When a C atom (in a molecule with no bond to the surface; bonded to H and 2 C; one of 5 alike) of intact adsorbed PhSH on amorphous SiO2 with 4.1 OH per nm² (coverage 0.69 per nm²) is calculated with r²SCAN ΔSCF on r²SCAN+rVV10 geometries (remark: not checked against measurements; one small patch, and a learned potential made the glass; the surface is metastable, as it has a lower form), the core-level C 1s binding-energy shift (relative to C bonded to H and 2 C in gaseous PhSH, 1.39 and 1.39 Å from its heavy neighbours) is -0.74 eV, the initial-state part of the C 1s shift (relative to C bonded to H and 2 C in gaseous PhSH, 1.39 and 1.39 Å from its heavy neighbours) is 0.09 eV and the final-state (screening) part of the C 1s shift (relative to C bonded to H and 2 C in gaseous PhSH, 1.39 and 1.39 Å from its heavy neighbours) is -0.83 eV.